We ran ωB97M(2)//PBE0-D3(BJ) on the gas-phase reaction AlH3(NH3) → AlH3 + NH3 (remark: this method missed its lab check) and found that its reaction enthalpy for bond cleavage at 298 K is 112.9 kJ mol⁻¹.
We ran transition-state theory on optB88-vdW//r2SCAN+rVV10 on the reaction Hf(NMe2)4 → C8H23HfN4* + H* (by C-H scission; Hf(NMe2)4 = tetrakis(dimethylamido)hafnium) at a full inhibitor layer of methanesulfonic acid (bound by MeSO3H → CH3SO3* + ½ H2; 5.7 per nm²), less one molecule per cell, on bare Ru(0001) surface (1.57 nm² periodic slab, gas held at 10 Pa) (remark: not checked against measurements; the inhibitors move aside, over an unknown barrier; with estimated vibrations) and found that its Arrhenius Ea of the reaction from the adsorbed state at 250 °C is 0.81 eV, its log10 of the forward rate constant from the adsorbed state (s⁻¹) at 250 °C is 5.3 and its log10 of the reaction probability per surface collision at 250 °C is -2.4.
We ran HSE06 on r2SCAN+rVV10 geometries on a free-standing (011) film of 8 cation layers cut from polar orthorhombic (Pca21) ZrO2 (polar axis c, with 1 × (NH2⁻ added on the positive face and H⁺ added on the negative face) per 38 Å² cell) (remark: not checked against measurements; sensitive to the arrangement of H; the k-mesh can miss a band edge) and found that its ionisation energy EI on the P+ side is 6.49 eV, its ionisation energy at the polarisation's negative face is 5.48 eV, its P+ surface electron affinity is 2.58 eV, its P− surface electron affinity is 1.57 eV and its calculated energy band gap (counting any surface states) is 3.9 eV.
When the Ir (465) surface in Fm3̄m (miscut from (111), without reconstruction) is calculated with r2SCAN+rVV10 on rescaled PBEsol geometries (remark: not checked against measurements), the electron work function is 5.4 eV. Experimentally, Ir (fcc, Fm-3m) has a work function of 5.27 eV.
When the gas-phase ion-pair formation e⁻ + SnCl2(OtBu) → SnCl(OtBu)⁺ + Cl⁻ + e⁻ is calculated with ωB97M-V//ωB97X-D3(BJ) (remark: not checked against measurements), the thermodynamic energy threshold E_thr at 0 K is 7.21 eV.
We ran rev-vdW-DF2 on the elementary step *ZnF + *H → *Zn + *HF over W(110) (remark: this method puts whole depositions too far uphill) and found that its ΔEr (each adsorbed species calculated separately) is 1.34 eV.
When the fifth intermediate in the aqueous cleavage of the Si-N bond of Si(NH2)F2-NH2 (a cluster model of silicon nitride) by water (helped by H3PO4) (3 further explicit waters, etchant at 1 mol/L, associative path; at this point: adduct) is calculated with ωB97M-V/SMD//B3LYP-D4, the Si(central)–N(leaving) Wiberg index is 0.48, the IAO atomic charge at the Si centre is 1.96 e, the IAO-derived partial atomic charge on the N being displaced is -0.77 e and the Wiberg bond index (WBI) for the new Si-O bond is 0.79.
When a single gas-phase pair of neutral Ga and Os atoms (lowest potential curve found, separated-atom asymptote set to zero) is calculated with scalar-relativistic ωB97M-V (remark: not checked against measurements), the interaction energy ΔE_int at 0.35 Å is 8166.6 eV, the interaction energy ΔE_int at 0.4 Å is 5543.3 eV, the interaction energy ΔE_int at 0.45 Å is 3897.1 eV, the interaction energy ΔE_int at 0.5 Å is 2801.7 eV, the interaction energy ΔE_int at 0.6 Å is 1472.7 eV and the interaction energy ΔE_int at 0.7 Å is 803.7 eV.
We ran r2SCAN + dilute-defect thermodynamics on V_Al in Ni₅Al₃ in Cmmm (4-fold site of point symmetry m2m, a axis shorter than b axis) (remark: this method missed its lab check on diffusion in compounds) and found that its effective formation energy at 300 °C in the stoichiometric crystal is 1.93 eV, its apparent activation energy of defect formation at 300 °C for a 0.2 at.% Al excess is 2.20 eV and its apparent activation energy of defect formation at 300 °C for a 0.2 at.% Ni excess is 1.66 eV.
We ran PBEsol on HSE06 geometries on an O vacancy (charge +2; 1.3 Å into the amorphous InGaZnO4 from the interface; nearest its centre are In at 2.1 Å, O at 2.6 Å and O at 2.8 Å) in a stack of bilayer of a-SiO₂ on top of a-InGaZnO₄ (remark: atoms' shifts narrowly missed their lab check; one small model of the interface; includes a wider rearrangement of the stack; atoms move off their sites) and found that its initial-state In 3d XPS shift produced by the defect at a single atomic site 2.1 Å from its center is 1.05 eV, its initial-state O 1s XPS shift produced by the defect at a single atomic site 2.6 Å from its center is 0.91 eV, its initial-state O 1s XPS shift produced by the defect at a single atomic site 2.8 Å from its center is 1.26 eV, its mean initial-state O 1s core-electron binding energy shift (ΔCEBE) induced by the defect on 2 atoms lying 2.9 Å from its centre is 0.59 eV, its defect-induced initial-state O 1s binding-energy shift for one atom 3.0 Å from the defect center (3rd highest value among 3 site types at that distance) is 0.16 eV and its initial-state O 1s core-electron binding energy shift (ΔCEBE) induced by the defect on one atom lying 3.0 Å from its centre, the 2nd of 3 classes at that radius from highest to lowest value is 0.43 eV.
When the reaction Si2H6 → SiH3* + SiH3* (dissociative adsorption) on Mo(110) clean surface (surface supercell of 1.12 nm²) is calculated with r2SCAN+rVV10 (remark: this method missed its lab check on barriers; no saddle was found; the barrier from the intact adsorbed state is unknown), the activation energy relative to the initial point of the path is 0.00 eV.
We ran PBE0-D3(BJ)//ωB97X-D3(BJ) on the gas-phase dissociative ionization e⁻ + GaMe2Et → GaMe2 + C2H5⁺ + 2 e⁻ (remark: not checked against measurements) and found that its thermodynamic energy threshold E_thr at 0 K is 11.05 eV.
When CH₂ on F-terminated monoclinic HfO₂(1̄11), 18.3 F per nm² (adsorbed as the whole molecule, 0.76 per square nanometre) is calculated with r2SCAN+rVV10 (remark: the surface is metastable, as it has a lower form; a bond of the surface opens), the shortest interfacial C-Hf bond, adsorbate C to substrate Hf is 2.27 Å, the shortest interfacial C-F bond, adsorbate C to substrate F is 1.50 Å and the largest C-H bond length change upon adsorption is 0.013 Å.
We ran rev-vdW-DF2 on SiH₂F on Si-terminated NbSi₂(101̄2) and found that its net Bader charge of the adsorbate is -0.27 e, its work-function difference between the surface with and without the adsorbate, one adsorbate per 1.53 nm² is -0.03 eV and its largest harmonic frequency of the adsorbed species is 2174 1/cm.
When Zr substituting for Si at the (111) coherent twin boundary in Si in Fd3̄m (q = 0) is calculated with PBEsol on rescaled r2SCAN geometries (VASP) (remark: not checked against measurements; a lower structure may be missing), the E_seg at the site nearest the fault plane, negative for binding is 0.312 eV and the segregation energy at the lowest-energy site near the fault (negative = bound) is -0.577 eV.
We ran DFT (r2SCAN) on an In atom (with a share of the trapped electrons; neighbours O at 2.08, 2.09, 2.24 and 2.29 Å; nearest metal Zn at 2.58 Å; 1.68 Å from the defect) at an O vacancy (charge 0; the missing O was bonded to 3 In and 1 Zn; nearest metals In at 1.7 Å, Zn at 1.8 Å, In at 2.2 Å, In at 3.0 Å and In at 3.3 Å) in amorphous In-Zn oxide (In:Zn = 2:1) (remark: a learned potential made the glass; it may ionize in a larger cell) and found that its gain ΔNs in sphere-integrated s-state occupation, referenced to the same atom in the defect-free system is 0.12.
We ran hybrid DFT (HSE06) on a Cᵢ-Fᵢ pair in 4H-SiC in P6₃mc (4H polytype, charge -2, spin 1/2, about Cs symmetry, nucleus: Si with 5 C at 1.90 to 1.93 Å, 1.93 Å from the atom with the most spin) and found that its net unpaired spin inside the atomic Voronoi polyhedron is 0.061 electrons, its s-orbital spin population in the atom's PAW sphere is -0.005 electrons, its p-orbital spin population in the atom's PAW sphere is -0.002 electrons and its d-orbital spin population in the atom's PAW sphere is 0.043 electrons.
We ran hybrid DFT (HSE06) on a Si atom (bonded to 1 O at 1.60 Å, 2 C at 1.83 to 1.85 Å and 1 Si at 2.29 Å; bonded to the added Si; 0.6 Å into the 4H-SiC from the interface at the Si face (0001) of 4H-SiC) at Si on C's site (charge +1; spin moment 1 μB; 1.2 Å into the 4H-SiC from the interface at the Si face (0001) of 4H-SiC) in a stack of SiO₂/4H-SiC (polar faces) (remark: one small model of the interface) and found that its ground-state IAO charge of Si is 1.18 e.
We ran scalar-relativistic r2SCAN on a single gas-phase pair of neutral Tc and La atoms (lowest electronic state found, head-on collision, vs. center-of-mass energy) (remark: not checked against measurements) and found that its minimum internuclear distance at a collision energy of 300 eV is 0.965 Å, its minimum internuclear distance at a collision energy of 1000 eV is 0.713 Å and its minimum internuclear distance at a collision energy of 3000 eV is 0.516 Å.
When a free-standing (110) nanofilm (thickness 0.63 nm) of RuAl in Pm3̄m (3 ML thick) is calculated with DFT (r2SCAN), the electronic density of states at the Fermi energy, N(EF) is 0.775 states/(eV atom).
We ran DFT (r2SCAN) on scandium-doped GaN, hexagonal BN-like polymorph with planarity enforced, 33.3% cation-site doping (fully relaxed, single Ga₃₂Sc₁₆N₄₈ SQS) (remark: not checked against measurements) and found that its total energy difference with respect to the wurtzite phase is 211.4 meV per formula unit.
We ran rev-vdW-DF2//r2SCAN+rVV10 on the etch step (*Si)GeH3 → *SiH + GeH2(g) (GeH2 leaving; once the site has reacted with 2 H2) on (2×1)-reconstructed Si₀.₅Ge₀.₅(100) surface with each dimer atom terminated by one hydrogen atom (1.22 nm² cell, at the germanium atom that initially has bonds of 1.53, 1.53 and 1.54 Å to hydrogen and 2.39 Å to silicon and loses the 1.53 and 2.39 Å bonds) (remark: r2SCAN+rVV10 missed its lab check on barriers; a lower path may exist; one random arrangement of the alloy; the products lie above the transition state; the saddle covers only part of the step) and found that its reaction barrier is 1.17 eV and its ΔE_overall (maximum of later-state minus earlier-state energy, incl. desorption) is 1.87 eV.
When an O atom (bonded to 1 In, 1 Ga and 2 Zn; 3.17 Å from the defect) at an O vacancy holding one H (charge -1; as H on metal; the missing O was bonded to 1 In, 1 Ga and 1 Zn; nearest metals Ga at 1.4 Å, In at 1.7 Å, Zn at 2.2 Å, Zn at 3.3 Å and In at 3.5 Å) in amorphous InGaZnO4 is calculated with DFT (r2SCAN) (remark: such values missed their lab check; a learned potential made the glass; metals trap two of the electrons, and in HSE06 such forms are almost never as stable as charge +1), the ¹⁷O quadrupolar coupling constant C_Q is 3.29 MHz and the electric-field-gradient (EFG) asymmetry η is 0.56.
We ran r2SCAN+rVV10 on the etch step (*O)2SiF2 + HF(g) + H2O(g) → (*O)SiF3 + *OH + H2O(g) (HF breaking the Si-O back bond, with H2O as the proton's relay; once the site has reacted with 1 HF) on α-cristobalite SiO₂(101) with an F coverage of 4.9 nm⁻² (cell area 1.63 nm²) and found that its ω_imag at the TS, lower bound on its absolute value is 115 1/cm.
When the gas-phase dissociative ionization e⁻ + Si(SH)3 → Si(SH)2 + SH⁺ + 2 e⁻ is calculated with B2GP-PLYP-D3(BJ)//ωB97X-D3(BJ) (remark: not checked against measurements), the thermodynamic energy threshold E_thr at 0 K is 12.23 eV.
We ran DFT (r2SCAN) on Te-doped InP (F-43m, 3.1×10²⁰ cm⁻³, 1.56% of P sites substituted) (without spin-orbit coupling, r2SCAN+rVV10 cell size and shape kept as before doping, periodically spaced neutral dopants) (remark: the same calculation in HSE06 missed its lab check) and found that its calculated doping-induced band gap change between the host-like band edges is 0.006 eV.
When polar orthorhombic ZrO₂ with both Sn substitution (6.25% of cation sites) and uncompensated O-site vacancies (1.56% of O sites) (fully relaxed, single Zr₃₀Sn₂O₆₃ SQS) is calculated with DFT (r2SCAN) (remark: not checked against measurements), the average low-frequency dielectric constant at constant strain is 26.5, the average high-frequency dielectric constant ε∞ is 5.11, the κ along the long axis a (static, fixed strain) is 22.0, the clamped static relative permittivity along b is 27.9 and the κ along the polar axis c (static, fixed strain) is 29.5.
When the reaction N-H* + MoCl5 → N-MoCl4* + HCl at a full inhibitor layer of pinacolborane (bound by HBpin + H* → BC6H12O2* + H2; 1.7 per nm²) on a-Si₃N₄ with 4.3 NH₂/nm² and 4.3 NH/nm² (supercell area of 1.16 nm²) is calculated with r2SCAN+rVV10 (remark: not checked against measurements; its edge-sharing tetrahedra may be unusually reactive; one patch of a glass that a learned potential made; other bonds change too; the slab has a lower form), the ΔE, separated reactants → adsorbed products is -0.98 eV and the ΔE, separated reactants → separated products is -0.31 eV.
When gaseous In(allyl)⁻ (doublet, anion of: (allyl)indium) is calculated with ωB97X-D3(BJ), the distance from the In centre to the nearest ligand C atom is 2.707 Å and the maximum In–C distance (central atom to ligand) is 2.784 Å.
When cleavage on the (100) plane of MgF2 in P42/mnm (rutile-type structure, cut between atomic planes 0.49 Å apart, with F outermost on both sides) is calculated with DFT (r2SCAN), the cohesive stress at a rigid separation of 1.05 Å is 11.2 GPa, the cohesive stress at a rigid separation of 1.4 Å is 7.32 GPa, the cohesive stress at a rigid separation of 1.9 Å is 3.69 GPa, the cohesive stress at a rigid separation of 2.6 Å is 1.37 GPa and the cohesive stress at a rigid separation of 3.6 Å is 0.34 GPa.
When the gas-phase dissociative electron attachment e⁻ + AsH3 → AsH2⁻ + H is calculated with B2GP-PLYP-D3(BJ)//ωB97X-D3(BJ) (remark: not checked against measurements), the thermodynamic energy threshold E_thr at 0 K is 1.90 eV.
When the gas-phase abstraction Al(CH3CH(CH3)O)(CH3)2 + CH3 → Al(CH3C(CH3)O)(CH3)2 + CH4 is calculated with ωB97X-D3(BJ), the ΔS‡ (298 K, 1 bar, doublet path, vs. separated reactants) is -140.6 J/(mol K) and the zero-point energy of the doublet transition state relative to the separated reactants is -3.4 kJ mol⁻¹.